First-principles data

single silicon vacancy near the boundary between SiO$_2$ and (001) Si$_{0.75}$Ge$_{0.25}$ epitaxially strained to Si, Si$_{0.75}$Ge$_{0.25}$ side of interface 1, d = 7.8 Å, NN = 1 Ge + 3 Si by TASK (remark: one site in one model; shallow levels aren't counted) => stable charge with the Fermi level at the VBM of Si0.75Ge0.25 0.00 e, stable charge with the Fermi level at the CBM of Si0.75Ge0.25 -2 e